First-principles data

a free-standing (101) film of 4 cation layers cut from anatase (I41/amd) TiO2 (2×1 cell, with 1 × (3 O replaced by 2 N) on each face per 39 Å² cell) was studied in HSE06 on r2SCAN+rVV10 geometries (remark: not checked against measurements; the k-mesh can miss a band edge), where its Eea relative to the bulk conduction-band edge (mean of both sides) equals 3.79 eV. Within one-shot HSE06 on r2SCAN+rVV10 orbitals and geometries, a free-standing (201) film of 8 cation layers cut from antipolar orthorhombic (Pbca) HfO2 (indexed on a 10.0 × 5.2 × 5.0 Å cell, with 6 H2O taken up on each face per 74 Å² cell) (remark: not checked against measurements; some molecules are loosely bound and turn easily; sensitive to the arrangement of H; the k-mesh can miss a band edge) is found to have an Eea relative to the bulk conduction-band edge (mean of both sides) of 1.40 eV. Within one-shot HSE06 on r2SCAN+rVV10 orbitals and geometries, a free-standing (100) film of 6 cation layers cut from cubic (fluorite, Fm-3m) CeO2 (at +2% biaxial strain, bare) (remark: not checked against measurements; one-shot gaps come out too wide in this compound; the k-mesh can miss a band edge) is found to have an Eea relative to the bulk conduction-band edge (mean of both sides) of 3.67 eV. Within one-shot HSE06 on r2SCAN+rVV10 orbitals and geometries, a freestanding Hf₀.₅Zr₀.₅O₂ membrane with (001) faces and 6 cation layers, derived from the monoclinic P21/c polymorph (Hf and Zr in alternate planes, with 2 HF taken up on each face per 27 Å² cell) (remark: not checked against measurements; sensitive to the arrangement of H; the k-mesh can miss a band edge) is found to have a lower-vacuum-level-side electron affinity of 2.67 eV. a theta-Al₂O₃ (010) slab model (space group C2/m, 10 cation layers, no substrate) (indexed on a 11.8 × 2.9 × 5.6 Å cell, bare) was studied in r2SCAN+rVV10 (remark: not checked against measurements; the k-mesh can miss a band edge), where its Eea relative to the bulk conduction-band edge (mean of both sides) equals 2.94 eV. a free-standing (001) slab of nonpolar orthorhombic (Pbcn) ZrO₂ with 6 cation layers (indexed on a 5.0 × 5.6 × 5.2 Å cell, with 1 H2O taken up on each face per 28 Å² cell) was studied in HSE06 on r2SCAN+rVV10 geometries (remark: not checked against measurements; the Pbcn crystal isn't quite a minimum; it may have no barrier to the lower form; sensitive to the arrangement of H; only metastable; the k-mesh can miss a band edge), where its Eea relative to the bulk conduction-band edge (mean of both sides) equals 1.12 eV.